First-principles data

We ran HSE06+D3 on a nanosheet of silver tetrachloroaurate (space group C2/c) (2-layer stack) and found that its calculated band gap is 2.28 eV.